With HSE06 on r2SCAN geometries, we obtain for Zn2SnO4 (P4122) with Sb on 6.25% of the Zn sites (1.5×10²¹ cm⁻³) (periodic array of neutral dopants, site beside 4 O, at the undoped r2SCAN lattice, site symmetry 2, no spin-orbit coupling) (remark: not checked against measurements) a centroid of the Sb p resonance in the conduction band relative to E_VBM of 6.11 eV, a bottom of the Sb p level in the conduction band (above the valence band edge) of 5.77 eV, a top of the Sb-p-derived conduction-band states above the valence band maximum of 6.58 eV, an occupation of the Sb p-like state in the conduction band of 0.0 % and a share on Sb of the Sb p level in the conduction band of 38 %.